Ge3Bi2Te6 [R-3m], +3.6% shear strain between [1-100] and [0001] by r2SCAN+rVV10 → nearest-neighbor distance averaged over all atoms 2.991 angstrom, shortest center-to-vertex distance in the Te coordination polyhedron 2.958 angstrom, first-shell Te bond distance (max.) 3.262 angstrom
ordered Zr0.5Ti0.5Pd [P4/mmm], -1.5% biaxial strain in the (001) plane, other dimensions held by r²SCAN → nearest-neighbor distance averaged over all atoms 2.719 angstrom, shortest center-to-vertex distance in the Zr coordination polyhedron 2.961 angstrom, first-shell Zr bond distance (max.) 3.055 angstrom
BaSrZrS4 [P21/m], on the lattice of BaSrTiS4 by HSE06 → nearest-neighbor distance averaged over all atoms 2.559 angstrom, average distance from the Zr site to its 4 nearest neighbors 2.368 angstrom
InSbS3 [Cmc21], on the lattice of InSbSe3 by HSE06+D3 → nearest-neighbor distance averaged over all atoms 2.619 angstrom, mean radius of the first coordination shell around the sulfur site 2.774 angstrom
WFe2Ni [P4/mmm], +1.6% biaxial strain in the (001) plane, other dimensions held by PBEsol → nearest-neighbor distance averaged over all atoms 2.540 angstrom, shortest center-to-vertex distance in the Fe coordination polyhedron 2.540 angstrom, first-shell Fe bond distance (max.) 2.593 angstrom
tetragonal CaTiO3, +2.25% shear strain between [100] and [001] by HSE06 → nearest-neighbor distance averaged over all atoms 2.039 angstrom, shortest center-to-vertex distance in the Ca coordination polyhedron 2.436 angstrom, first-shell Ca bond distance (max.) 2.708 angstrom
K3Ag2AuAs2 [C2/m], +2.4% biaxial strain in the (001) plane, other dimensions held by r²SCAN → nearest-neighbor distance averaged over all atoms 2.906 angstrom, shortest center-to-vertex distance in the As coordination polyhedron 2.517 angstrom, first-shell As bond distance (max.) 2.558 angstrom
Ni5AgSe [P4/mmm], on the lattice of Pd5AgSe by r²SCAN → nearest-neighbor distance averaged over all atoms 2.644 angstrom, mean radius of the first coordination shell around the nickel site 2.795 angstrom
C10H10Br4N2Zn [P21/c], on the lattice of C10H10Cl4N2Zn by r2SCAN+D3(BJ) → nearest-neighbor distance averaged over all atoms 1.329 angstrom, mean radius of the first coordination shell around the bromine site 2.465 angstrom
V2Cr2Al5 [Immm], +2% biaxial strain in the (001) plane, other dimensions held by PBEsol → nearest-neighbor distance averaged over all atoms 2.597 angstrom, first-shell V bond distance (max.) 2.939 angstrom
Ta6FeP2 [P-62m], +1.12% shear strain between [1-100] and [11-20] by r²SCAN → nearest-neighbor distance averaged over all atoms 2.555 angstrom, shortest center-to-vertex distance in the Fe coordination polyhedron 2.430 angstrom, first-shell Fe bond distance (max.) 2.441 angstrom
LiRu3C [Pm-3m], on the lattice of LiFe3C by PBEsol → nearest-neighbor distance averaged over all atoms 2.021 angstrom, average distance from the Ru site to its 2 nearest neighbors 1.867 angstrom
Nb3SnGe5 [C2], on the lattice of V3SnGe5 by r²SCAN → nearest-neighbor distance averaged over all atoms 2.599 angstrom, average distance from the Nb site to its 10 nearest neighbors 2.747 angstrom
MgPd2O3 [C2/m], on the lattice of MgNi2O3 by r²SCAN → nearest-neighbor distance averaged over all atoms 1.996 angstrom, average distance from the Pd site to its 6 nearest neighbors 2.163 angstrom
Ti3Co3GeSi2 [P-6], +3% uniaxial strain along [0001], other dimensions held by r²SCAN → nearest-neighbor distance averaged over all atoms 2.422 angstrom, shortest center-to-vertex distance in the Si coordination polyhedron 2.315 angstrom, first-shell Si bond distance (max.) 2.635 angstrom
K2ZrF6 [P-62m], on the lattice of K2UF6 by PBEsol → nearest-neighbor distance averaged over all atoms 2.269 angstrom, average distance from the Zr site to its 9 nearest neighbors 2.227 angstrom
ordered As2S1.5Te1.5 [Cm], on the lattice of Sb4S3Te3 by rev-vdW-DF2 → nearest-neighbor distance averaged over all atoms 2.553 angstrom, average distance from the As site to its 6 nearest neighbors 2.891 angstrom
Ru5CoPd3Pt [Pmm2], on the lattice of Fe5CoPd3Pt by PBEsol → nearest-neighbor distance averaged over all atoms 2.558 angstrom, average distance from the Ru site to its 12 nearest neighbors 2.628 angstrom
Ta3B2 [P4/mbm], +1.5% uniaxial strain along [100], other dimensions held by r²SCAN → nearest-neighbor distance averaged over all atoms 2.248 angstrom, shortest center-to-vertex distance in the Ta coordination polyhedron 2.454 angstrom, first-shell Ta bond distance (max.) 2.836 angstrom
Tl2Se [P-3m1], on the lattice of In2Se by r²SCAN → nearest-neighbor distance averaged over all atoms 2.933 angstrom, average distance from the Tl site to its 6 nearest neighbors 3.081 angstrom
Co2Pt2Rh3 [R3m], on the lattice of Co2Pt2Cu3 by PBEsol → nearest-neighbor distance averaged over all atoms 2.530 angstrom, average distance from the Rh site to its 12 nearest neighbors 2.607 angstrom
Hf2Nb3MoC4 [P3m1], on the lattice of Ti2Nb3MoC4 by PBEsol → nearest-neighbor distance averaged over all atoms 2.133 angstrom, mean radius of the first coordination shell around the hafnium site 2.220 angstrom
CsKS [Pnma], on the lattice of RbKS by r²SCAN → nearest-neighbor distance averaged over all atoms 3.226 angstrom, average distance from the Cs site to its 11 nearest neighbors 3.689 angstrom
AuGaS2 [I-42d] by PBEsol (remark: doubtful) → nearest-neighbor distance averaged over all atoms 2.341 angstrom, unit cell dimension c 10.65 angstrom